DFT results

hybrid DFT (HSE06) run on wurtzite AlN [P63mc], Pd on Al's site, charge +1, spin 1, about C3v symmetry finished: integrated spin density summed over all Al sites = 0.07 electrons, integrated spin density summed over all N sites = 1.14 electrons, integrated spin density summed over all Pd sites = 0.79 electrons
hybrid DFT (HSE06) run on α-Al2O3 [R-3c], Zr on Al's site next to interstitial H, charge -2, spin 1, about C3 symmetry finished: integrated spin density summed over all Al sites = 0.12 electrons, integrated spin density summed over all H sites = 0.13 electrons, integrated spin density summed over all O sites = 0.54 electrons, integrated spin density summed over all Zr sites = 1.21 electrons
hybrid DFT (HSE06) run on monoclinic HfO2 [P21/c], Al on Hf's site next to Lu on Hf's site, charge -1, spin 1/2, about C1 symmetry (remark: this charge is never the stable one) finished: integrated spin density summed over all Al sites = -0.01 electrons, integrated spin density summed over all Hf sites = -0.02 electrons, integrated spin density summed over all Lu sites = 0.01 electrons, integrated spin density summed over all O sites = 1.02 electrons